With HSE06-D3(BJ)//r2SCAN+rVV10, we obtain for the reaction GeCl2(g) → GeCl2* (addition to dangling bonds; the Ge atom bridges the two sites) at two bonded surface atoms (bare Ge and bare Ge) on H-terminated Si(110) except at the reaction site (1.25 nm² simulation cell) (remark: r2SCAN+rVV10 missed its lab check on barriers; a barrierless path may exist) an activation barrier relative to the adsorbed state of 0.19 eV, a ΔE_TS with reactants at infinite separation as reference of -0.80 eV and a reverse reaction barrier of 0.35 eV.
Calculations on the etch step (*Si)3SiH + HF(g) → (*Si)3SiF + H2(g) (HF replacing H) on Si(111), with one H on each top Si atom (1.15 nm² cell) with r2SCAN+rVV10 (remark: this method missed its lab check on barriers) yield an activation barrier relative to the adsorbed state of 1.33 eV, a saddle-point energy relative to the separated reactants of 1.19 eV and a transition-state energy relative to the adsorbed products of 2.24 eV.
Calculations on the etch step (*O)2SiF2 + H2(g) → (*O)SiHF2 + *OH (H2 breaking the Si-O back bond) on α-quartz SiO2(0001) with a geminal silanol density of 9.7 nm⁻² (lateral cell size: 1.44 nm²) with HSE06-D3(BJ)//r2SCAN+rVV10 with a CCSD(T) cluster correction (remark: r2SCAN+rVV10 missed its lab check on barriers; a higher saddle may lie on the way; a lower path may exist) yield an activation barrier relative to the adsorbed reactants of 2.79 eV, a saddle-point energy relative to the separated-reactant asymptote of 2.70 eV and an activation energy of the reverse reaction of 1.60 eV.
Calculations on the etch step *HfF5 + *O + HF(g) + HF(g) → *HfF5-F + *O-H + HF(g) (HF splitting its H-F bond over HfF5 and O, with a second HF as the proton's relay) on amorphous HfO2 surface with an F coverage of 6.7 nm⁻² (at a site where one Hf atom starts bonded to F at 1.89, F at 2.06, F at 2.09, F at 2.15, F at 2.16, O at 1.96 Å, 1.19 nm² cell) with RPBE//r2SCAN+rVV10 (remark: not checked against measurements; one patch of a glass that a learned potential made; one site of one small amorphous model; the barrier may be largely the molecule's release from another site; the surface is metastable, as it has a lower form) yield an activation barrier relative to the adsorbed state of 0.47 eV, a saddle-point energy relative to the separated reactants of -0.09 eV and a reverse barrier from an intermediate of 0.50 eV.